Simulation summary

AlH3(N(CH3)3) adsorbed on Mo(110) precovered with 10.7 O per nm², 1.12 nm² cell | rev-vdW-DF2 (remark: this method missed its lab check on clean surfaces; the layer rearranges into a higher form than its reference, and a lower one may exist; an adsorbed state may be short-lived; it may split as it lands; the layer has a lower arrangement that the search missed) | adsorption energy E_ads (negative = bound) -2.65 eV | ΔΔE_ads vs. clean surface (positive = weaker binding) 0.89 eV
V_O near the a-Al2O3/β-Ga2O3(-201) interface, 1.1 Å from interface 1 on the β-Ga2O3 side, 3-fold Ga-coordinated site | HSE06 (remark: one site in one model; not converged with the cell's size; this method missed its lab check) | effective Hubbard correlation energy U of the defect at charge +1 -0.78 eV
non-crystalline In–Ga–Zn oxide with [In]:[Ga]:[Zn] = 3:2:1, O atom (of a hydroxyl; neighbours Ga at 2.02 Å (which has 5 O), In at 2.17 Å (6 O), In at 2.21 Å (6 O); H at 0.994 Å; 0.99 Å from the defect) at interstitial H (charge +1; as a hydroxyl; nearest metals Ga at 2.4 Å, Ga at 2.6 Å, Ga at 2.6 Å, In at 2.6 Å and In at 2.9 Å) | LAK on r2SCAN geometries (remark: such values missed their lab check; a learned potential made the glass) | nuclear quadrupole coupling constant C_Q of ¹⁷O -4.88 MHz | asymmetry parameter η of the electric field gradient tensor 0.53
fluorinated monoclinic ZrO2(-111), with 18.0 F per nm², ligand transfer F* + SiCl4 → Cl* + SiFCl3, which hands Cl to a top Zr atom (originally bonded to 5 F and 3 O; already with 1 Cl in place of as many F), 1.33 nm² cell | transition-state theory on r2SCAN+rVV10 (remark: this method missed its lab check on barriers; a higher saddle may lie on the way; the products lie above the transition state; the starting surface has a lower form; the surface is metastable, as it has a lower form) | log10(rate/s⁻¹) per free site, from the gas at 1 Torr and 150 °C -9.2 | log10(rate/s⁻¹) per free site, from the gas at 1 Torr and 250 °C -7.4 | log10(rate/s⁻¹) per free site, from the gas at 1 Torr and 350 °C -6.1 | log10(k/s⁻¹) from the adsorbed state at 150 °C -3.1 | log10(k/s⁻¹) from the adsorbed state at 250 °C -0.5 | log10(k/s⁻¹) from the adsorbed state at 350 °C 1.4
amorphous In-Ga-Zn oxide (In:Ga:Zn = 4:1:1), O atom (of a hydroxyl; neighbours Ga at 1.93 Å (which has 5 O), In at 2.25 Å (6 O); H at 0.971 Å; 0.97 Å from the defect) at interstitial H (charge +1; as a hydroxyl; nearest metals Ga at 2.3 Å, Ga at 2.6 Å, In at 2.7 Å, Zn at 3.2 Å and In at 3.2 Å) | LAK on r2SCAN geometries (remark: such values missed their lab check; a learned potential made the glass; the sign means little, as η is near 1) | nuclear quadrupole coupling constant C_Q of ¹⁷O -6.50 MHz | asymmetry parameter η of the electric field gradient tensor 0.89
aqueous [Ta(C2O4)2(OH)2(H2O)]⁻, pentagonal bipyramidal, singlet, ligand bound by 4 carboxyl O; ligand, in any protonation state: oxalate | B3LYP-D4/C-PCM with no outer waters | length of the O–H bond to the most positive H atom 0.972 Å | zero point energy E_ZP 275.1 kJ mol⁻¹ | coordination number of Ta 7
cubic Y2O3 in Ia-3, complex formed by a fluorine-for-oxygen substitution and a fluorine-for-oxygen substitution (F_O–F_O), charge +1, spin 1/2, about C1 symmetry, nucleus: F with 4 Y at 2.29 to 2.42 Å, part of the defect, 2.42 Å from the atom with the most spin | HSE06 (remark: this charge is never the stable one; in a test radical the isotropic part was over 25% off the all-electron value) | isotropic ¹⁹F hyperfine coupling constant 200 MHz | anisotropic ¹⁹F hyperfine constant b (A∥ = a + 2b) 26.9 MHz
pristine Ir(111), ordered monolayer of the alcohol C10H5F17O (R-OH → RO* + ½ H2, R = 1H,1H,2H,2H-perfluorodecyl), 2.62 molecules/nm², 1 per cell | r2SCAN+rVV10 on rev-vdW-DF2 geometries (remark: this kind of calculation missed its lab check; such changes were mostly too negative) | coating-induced work function change -0.28 eV
the aqueous cleavage of the Si-Si bond of SiH(OH)2-SiH3 (a cluster model of silicon) by F⁻ with NH4⁺, 3 further explicit waters, etchant at 1 mol/L, its parts already together, associative path | LC-ωPBE-D3(BJ)/SMD//B3LYP-D4 (remark: this method missed its lab check; in ωB97M-V/SMD it lies below a neighboring minimum, so is no barrier from that side) | relative Gibbs energy of the third transition state (hydrogen transfer, 25 °C, separated reactants = 0) 44.9 kJ mol⁻¹
NH2* on dmbd-precovered Ru(10-15) (1.2 dmbd/nm²), 1.69 nm² cell, dmbd: 2,3-dimethylbutadiene | r2SCAN+rVV10//rev-vdW-DF2 (remark: the same calculation in rev-vdW-DF2 missed its lab check on clean surfaces) | E_form using NH3 gas and H2 gas as references -1.35 eV
H2 adsorbed on Si-terminated PtSi(011) (b < a < c) precovered with 5.1 H nm⁻², surface cell area 1.58 nm² | optB88-vdW//rev-vdW-DF2 (remark: the same calculation in rev-vdW-DF2 missed its lab check on clean surfaces; an adsorbed state may be short-lived) | ΔΔE_ads vs. clean surface (positive = weaker binding) 0.00 eV
β-Si3N4(0001) (NH2: 6.0 nm⁻², NH: 6.0 nm⁻²), band of the rock of NH2 bonded to Si (the 2nd highest in wavenumber of 3 such; one mode per cell) at the reacting site after the step N-H* + Hf(NEtMe)4 → N-Hf(NEtMe)3* + HNEtMe, cell area 1.5 nm² | rev-vdW-DF2 (remark: not checked against measurements; the product may have lower forms) | IR intensity per cell from the dynamic dipole normal to the surface 8.4 km/mol
non-crystalline In–Ga–Zn oxide with [In]:[Ga]:[Zn] = 1:3:6, Zn atom (neighbours O at 1.98, 2.02 and 2.04 Å; H at 1.67 Å; nearest metal Zn at 2.86 Å; 1.67 Å from the defect) at an O vacancy holding one H (charge -1; as H on metal; the missing O was bonded to 1 Ga and 3 Zn; nearest metals Zn at 1.5 Å, Ga at 1.7 Å, Zn at 2.0 Å, Zn at 2.3 Å and Ga at 3.4 Å) | r²SCAN (remark: not checked against measurements; a learned potential made the glass; metals trap two of the electrons, and in HSE06 such forms are almost never as stable as charge +1; without the cell's charged background, about 0.2 eV higher per unit of positive charge; with the core hole its sign may differ) | initial-state Zn 1s core-level binding energy shift relative to the Zn average in the defect-free film 0.70 eV | Zn 1s BE shift (initial state only, same atom, defective minus pristine) 0.31 eV
iridium silicide (IrSi) in Pnma, cleavage along the (001) plane, isostructural with MnP, b axis shortest and c longest, split between layers 0.79 Å apart to give two silicon-terminated surfaces | r²SCAN (remark: r2SCAN probably overstates the clean faces' magnetism) | largest magnetic moment on any atom after rigid separation by 3.6 Å 0.13 μ_B | maximum atomic moment m_max in the large-separation limit of rigid cleavage 0.13 μ_B
layered hexagonal AlN alloyed with Sr and Si (4.17% and 4.17% of the cation sublattice, respectively), flat layers imposed, no applied stress, one SQS realization with cell contents Al44Sr2Si2N48 | HSE06 on r2SCAN+rVV10 geometries (remark: not checked against measurements) | E_VBM − E_VBM(wurtzite), aligned at the anions 0.59 eV | CBM relative to wurtzite CBM (aligned at the anions) 0.09 eV
GaP (F-43m) at a substitutional Cd doping level of 7.7×10²⁰ cm⁻³ (Ga-site dopant fraction x = 3.12%), neutral dopants arranged periodically, fixed undoped r2SCAN cell, without spin-orbit interaction | HSE06 on r2SCAN geometries (remark: not checked against measurements) | energy of the VBM above the Fermi level for the undoped host at the same hole concentration, assuming rigid bands 0.219 eV | D(E_F) for rigid bands of the pure host at matched hole density 5.4e+21 per eV per cm³